GGA-PBE run on ordered Mg0.5Cd0.5Se (space group P3m1), (11-20) face, 4.3 Å film finished: surface energy σ = 0.28 J/m²
MACE-MPA-0 (machine-learned potential) run on Sc3AlN4 (space group R-3m), (11-20) surface, 7.8 Å film finished: surface energy σ = 2.49 J/m²
PET-OMat-S (machine-learned potential) run on CdCoIrSi (space group P4mm), (110) face, 6.0 Å film finished: surface energy σ = 1.47 J/m²
GGA-PBEsol run on rocksalt ZrN (space group Fm-3m), (001) face, 6.8 Å film finished: surface energy σ = 1.60 J/m²
MACE-MPA-0 (machine-learned potential) run on Ta2VC3 (space group P-3m1), (10-10) surface, 10.8 Å film finished: surface energy σ = 2.69 J/m²
GGA-PBE run on HfAuGa (space group P-6m2), (11-20) surface, 8.9 Å film finished: surface energy σ = 1.48 J/m²
SevenNet-l3i5 (machine-learned potential) run on Ni4Pt2Fe (space group R-3m), (11-20) face, 6.6 Å film finished: surface energy σ = 1.94 J/m²
SevenNet-0 (machine-learned potential) run on Re2N (space group P6_3/mmc), (10-10) face, 5.0 Å film finished: surface energy σ = 1.37 J/m²
rigid-ion Morse (force field) run on Zr2MgO5 (space group Cmcm), (001) face, 10.4 Å film finished: surface energy σ = 2.52 J/m²
PET-MAD-S 1.6 (machine-learned potential) run on C54 TiSi2, (010) face, 6.2 Å film finished: surface energy σ = 1.99 J/m²
LDA run on B31 NiSi, (100) face, 5.2 Å film (remark: doubtful: it includes the strain energy of another functional's geometry) finished: surface energy σ = 2.55 J/m²
r²SCAN run on MnFeNi (space group Pmmm), (110) surface, 8.0 Å film (remark: doubtful: it includes the strain energy of another functional's geometry) finished: surface energy σ = 2.18 J/m²
GGA-PBE run on WTaC (space group P3m1), (11-20) face, 7.7 Å film (remark: doubtful: it includes the strain energy of another functional's geometry) finished: surface energy σ = 3.63 J/m²
GGA-PBE run on NbYO4 (space group P2_1), (100) face, 5.2 Å film finished: surface energy σ = 0.80 J/m²
GGA-PBE run on AgAu (space group R-3m), (10-10) face, 4.2 Å film finished: surface energy σ = 0.79 J/m²
PBE+D3(BJ) run on AgCaAs (space group P6_3/mmc), (11-20) face, 11.1 Å film (remark: doubtful: it includes the strain energy of another functional's geometry) finished: surface energy σ = 1.23 J/m²
MACE-MPA-0 (machine-learned potential) run on ordered Ta0.5Nb0.5C (space group P-6m2), (11-20) face, 9.2 Å film finished: surface energy σ = 2.28 J/m²
PET-OMat-S (machine-learned potential) run on Mn2BaAs2 (space group I4/mmm), (101) face, 11.2 Å film (remark: not the ground state) finished: surface energy σ = 0.80 J/m²
LDA run on MnP-type CrP, (001) face, 11.8 Å film (remark: doubtful: it includes the strain energy of another functional's geometry) finished: surface energy σ = 2.92 J/m²
GGA-PBE run on AlBN2 (space group P3m1), (11-20) face, 5.7 Å film (remark: doubtful: it includes the strain energy of another functional's geometry) finished: surface energy σ = 0.66 J/m²
GGA-PBE run on NbZrCN (space group P4/mmm), (110) face, 4.6 Å film finished: surface energy σ = 1.28 J/m²
r²SCAN run on ordered LiCl0.5I0.5 (space group R-3m), (11-20) face, 10.0 Å film (remark: doubtful: it includes the strain energy of another functional's geometry) finished: surface energy σ = 0.20 J/m²
GGA-PBEsol run on NiPtSi2 (space group Pmn2_1), (100) face, 7.0 Å film (remark: doubtful: it includes the strain energy of another functional's geometry) finished: surface energy σ = 1.98 J/m²
r²SCAN run on NbTaMgO6 (space group P-42_1m), (100) face, 4.7 Å film finished: surface energy σ = 1.12 J/m²
GGA-PBE run on WC-type TaAs, (11-20) face, 11.8 Å film (remark: doubtful: it includes the strain energy of another functional's geometry) finished: surface energy σ = 2.02 J/m²
r²SCAN run on GaMg2Li (space group Fm-3m), (110) face, 9.2 Å film (remark: doubtful: it includes the strain energy of another functional's geometry) finished: surface energy σ = 0.67 J/m²
GGA-PBEsol run on NbTiSi4 (space group Amm2), (010) face, 3.5 Å film finished: surface energy σ = 2.28 J/m²
SevenNet-l3i5 (machine-learned potential) run on Sr2CuO4 (space group I4/mmm), (001) surface, 18.3 Å film finished: surface energy σ = 0.45 J/m²
LDA run on Cu6Ni (space group C2/m), (100) face, 4.1 Å film (remark: doubtful: it includes the strain energy of another functional's geometry) finished: surface energy σ = 2.03 J/m²
GGA-PBE run on t-ZrO2, (100) face, 7.2 Å film (remark: doubtful: it includes the strain energy of another functional's geometry) finished: surface energy σ = 0.89 J/m²; vs experiment: ZrO2 (tetragonal, P42/nmc): mean surface energy = 0.9 J/m² (powder, nanostructure, surface enthalpy, nanocrystalline, area from XRD crystallite size, oxide melt solution calorimetry)
GGA-PBEsol run on Sc3InN4 (space group R-3m), (11-20) surface, 6.4 Å film finished: surface energy σ = 2.36 J/m²
GGA-PBE run on CoB (space group Pnma), (100) face, 10.2 Å film (remark: doubtful: it includes the strain energy of another functional's geometry) finished: surface energy σ = 3.04 J/m²